Simulation summary

Crystal; Case; Functional; Remark; Result
gaseous HfF4(OH2); name: aquatetrafluorohafnium; G0W0@ωB97X-D3(BJ)//ωB97X-D3(BJ); not checked against measurements; "binding energy of occupied level 1, counted from the highest, with levels of like energy grouped 14.4 eV; binding energy of occupied level 2, counted from the highest, with levels of like energy grouped 14.8 eV; binding energy of occupied level 3, counted from the highest, with levels of like energy grouped 15.4 eV; binding energy of occupied level 4, counted from the highest, with levels of like energy grouped 15.9 eV; binding energy of occupied level 5, counted from the highest, with levels of like energy grouped 16.0 eV; binding energy of occupied level 6, counted from the highest, with levels of like energy grouped 17.8 eV"
gaseous InMe2(OSiMe3); name: dimethyl(trimethylsiloxo)indium; G0W0@ωB97X-D3(BJ)//ωB97X-D3(BJ); -; binding energy of occupied level 1, counted from the highest, with levels of like energy grouped 9.5 eV